Formula; Symmetry; System; Functional; Remark; Result
(111) surface of CdF2; -; reaction CdBr* + F* + HBr(g) → CdBr2* + HF(g) at a top Cd atom (originally bonded to 7 F), 1.50 nm² slab cell; RPBE//r2SCAN+rVV10; not checked against measurements; ΔE_rxn for the ligand-uptake step -0.65 eV
the reaction Ni(CH2CHCH2)(Cp)* → Ni(CH2CHCH)(Cp)* + H* on Si-terminated NiSi2(111) precovered with 5.2 I per nm²; -; 1.15 nm² cell; rev-vdW-DF2; "this method missed its lab check on clean surfaces' barriers; the barrier may be too high, as the path starts above the reactants' lowest state; the barrier may be too low, as DFT didn't follow the whole path"; forward activation barrier from the adsorbed reactant 0.87 eV
α-quartz GeO2; P3121; Ru migration by the interstitial mechanism, path: the lowest for long-range travel along one line, charge +1; r2SCAN; not checked against measurements; "migration energy 0.22 eV; pressure derivative of the migration barrier, dE_m/dP 7.4 Å^3"
orthorhombic Hf0.5Zr0.5O2 thin film between (111)-oriented TiN electrodes, with 5.6 additional oxygen atoms per square nanometer; -; "Ti atom (bonded to 3 N at 2.00 to 2.09 Å, 1 F at 2.12 Å and 1 O at 2.19 Å; bonded to the added F; in the electrode's outer plane that the polarization points away from) at interstitial F (2.1 Å into the orthorhombic Hf0.5Zr0.5O2 from the electrode's outer plane that the polarization points away from) in a stack"; r2SCAN ΔSCF; "atoms' shifts narrowly missed their lab check; one small model of the interface; the oxide has a head-to-head domain wall"; Ti 2p core-level shift (CLS) referenced to the same atom in the defect-free cell -0.12 eV
HCl-exposed a-HfO2 (initially 6.7 OH/nm²), HCl uptake 6.7 nm⁻²; -; 1.20 nm² slab cell; HSE06//r2SCAN+rVV10; "a rebuilt layer, which a real surface needn't reach; one patch of a glass that a learned potential made"; change in the vacuum level from the unmodified surface, with potentials aligned deep in the slab 1.76 eV
BAs (space group F-43m) doped with 5.7×10²⁰ cm⁻³ Ge occupying 1.56% of the As sublattice; -; neutral dopants in a periodic supercell, undoped r2SCAN lattice parameters, without SOC; r2SCAN; the same calculation in HSE06 missed its lab check; "m*_h,opt 0.335 mₑ; intraband plasma frequency 1.53 eV"
parallel-plate capacitor of wurtzite-type Al0.67Sc0.33N(0001) with both Mo(110) plates grounded; -; 8 cation planes thick, ordered alloy with zigzag chains of the rarer cation, bcc Mo strained to fit the film, abrupt single-domain model, with Pt in place of the metal of the electrode's first plane at its top interface, at the top electrode; PBEsol on r2SCAN+rVV10 geometries; "the same calculation in r2SCAN+rVV10 missed its lab check; an electrode reconstructed; includes any change in the interface's bonding"; electron barrier change ΔΦ_n upon polarization switching (away from the electrode minus toward it) 0.20 eV
a-Ga-Zn-O (cation ratio Ga:Zn = 1:5); -; "O atom (bonded to 1 Ga and 3 Zn; 3.40 Å from the defect) at an O vacancy holding one H (charge -1; as H on metal; the missing O was bonded to 1 Ga and 3 Zn; nearest metals Ga at 1.7 Å, Zn at 1.8 Å, Zn at 2.3 Å, Zn at 2.6 Å and Zn at 3.1 Å)"; r2SCAN; "not checked against measurements; a learned potential made the glass; it may ionize in a larger cell; metals trap two of the electrons, and in HSE06 such forms are almost never as stable as charge +1; without the cell's charged background, about 0.2 eV higher per unit of positive charge; with the core hole its sign may differ"; "initial-state contribution to the O 1s binding energy shift from the average over O atoms in the defect-free film 0.33 eV; initial-state O 1s core-level binding energy shift relative to the same atom in the defect-free structure -0.29 eV"